Simulation summary

* ordered BeSe0.75S0.25 (No. 215), (111) plane strained biaxially by -2%: PBE cell length a 5.051 Å, density 3.932 g/cm³, avg. NN distance r_NN 2.152 Å, d_min(S–first shell) 2.116 Å, largest S–ligand distance in the first coordination shell 2.147 Å, (111) out-of-plane strain 0.778 %
* GaAlSe3 (No. 12), (001) plane strained biaxially by +1%: PBE (remark: doubtful: the gap is so narrow that the bands may be crossed or inverted) theoretical lowest direct bandgap 0.044 eV
* Cs2LiMn3F12 (No. 166): PBE+U theoretical k-mesh bandgap (can be wider than the actual bandgap, values under 0.1 eV given as 0) 1.56 eV
* ordered Mg0.5Zn0.5O (No. 160), [11-20] axis strained uniaxially by +2.4%: LDA theoretical band gap E_g 1.51 eV; vs lab value: Mg0.5Zn0.5O (alloy): band gap 4.5 eV (film)